Computed values

r²SCAN gives MoRuSi (Pnma, #62) a density of 8.94 g/cm³, an energy above competing phases of 55 meV/atom, a cohesive energy of 5.93 eV/atom and a states at Fermi level of 0.50 per eV per atom.

r2SCAN+U gives Cs3KFeCrO8 (P3m1, #156) (remark: the magnetic order is undecided) a largest atomic moment of 1.41 μB, a magnetisation of 0.00 T and a lead of parallel spins over the best other order of 0.0 meV per magnetic atom.

HSE predicts that Ca2AgO3 (P-1, #2) has an energy of formation of -1.97 eV/atom.

r²SCAN predicts that the (111) facet of TaNbZn4Ga2 (P4/mmm, #123) has a surface energy of 1.84 J/m2.